Task: estimate the DFT (PBEsol) result for Li₄ZnCdCl₈ (F4̄3m) (remark: doubtful).
Answer: hole mass (harmonic mean over directions) 1.051 m_e

Q: What does r2SCAN meta-GGA give for neutral V(Ga) in ordered In₀.₅Ga₀.₅Te (P4/mmm) (cell size N_atoms = 32)?
A: The density of states within about 0.4 eV of the Fermi level is 0.382 states/eV per atom.